Computed values

compound  symmetry  case  theory  remark  result
MgPd2Ag  P4/mmm  -  DFT (LDA)  -  formation energy -0.42 eV per atom
Co1 Cr1 Nb1  Imma, no. 74  at 3 GPa  r2SCAN+rVV10  -  volume 12.8 Å³ per atom
B1 Cu3 Mg1  Pm-3m, no. 221  -  LAK  -  volume 13.0 Å³ per atom
Hf1 N1 Sc2  Immm, no. 71  -  DFT (r2SCAN)  -  lowest optical phonon at the zone centre (negative if imaginary) 161.1 cm⁻¹
Ag1 Al1 F6  R-3, no. 148  -  hybrid DFT (HSE06)  doubtful: a missing or small moment may come from starting with too little spin, or none  lowest optical phonon at the zone centre (negative if imaginary) -2676 cm⁻¹
Ba10 Ca1 La1  I4/mmm, no. 139  -1% biaxial strain in the (100) plane  DFT (r2SCAN)  without LO-TO splitting  highest zone-center phonon 110 cm⁻¹
Pt2AlGaGe2  P-4m2  -  r2SCAN+SOC  -  volume 17.4 Å³ per atom
Ca2 Cu1 Zn1  R3m, no. 160  -  rVV10  -  density of states within about 0.2 eV of the Fermi level 0.673 states/eV per atom; mean Fermi velocity 5.072 10⁵ m/s; shear modulus (Hill average) 10.77 GPa; Young's modulus (Hill average) 28.65 GPa; elastic constant C11 55.19 GPa; elastic constant C12 31.57 GPa
Ba1 Si1 Te3  P-1, no. 2  -  DFT (r2SCAN)  -  lattice constant a 5.807 Å; lattice constant b 8.057 Å; lattice constant c 8.214 Å; density 4.851 g/cm³; mean distance to the nearest neighbour 2.708 Å
Sn1 Ti3  Pm-3m, no. 221  +1% uniaxial strain along [111]  WC  doubtful  mean Fermi velocity 1.828 10⁵ m/s
Co1 In5 Y1  P4/mmm, no. 123  -  DFT-PBEsol  -  formation energy -0.31 eV per atom
Ca4I5Cl3  Cm  -  HSE06+D3(BJ)  -  volume 34.4 Å³ per atom
BaMgO2  Pnma  -  PBE0-1/3  -  calculated smallest direct gap 6.352 eV
Lu2 Ni3 Ru1  R-3m, no. 166  -1.2% biaxial strain in the (10-10) plane  DFT-PBEsol  -  density of states within about 0.2 eV of the Fermi level 0.922 states/eV per atom; energy relative to the unstrained cell 3.222 meV/atom; mean in-plane stress, positive in tension -3.056 GPa
ordered Ta0.5Nb0.5Co5  C2/m, no. 12  -  PBEsol+DMFT  -  largest lasting moment of a d shell in the paramagnet 0.565 μB; largest instantaneous moment of a d shell 1.734 μB; mass enhancement of the quasiparticles 1.839
Al3 Ru4 Sn1  Im-3m, no. 229  -  SCAN  doubtful: it includes the strain energy of another functional's geometry  formation energy -0.62 eV per atom